First-principles data

With mBEEF, we obtain for LiSnP (R3̄m, No. 166) an atomic volume of 20.2 Å³/atom.